Simulation summary

Mg in C2/m, no. 12 was studied in GGA-PBEsol, where its shortest interatomic distance involving Mg equals 3.149 angstrom.